Computed values

Ag₃Sn₂Te₄ (C2/c, No. 15); r2SCAN+rVV10; formation energy -0.1 eV/atom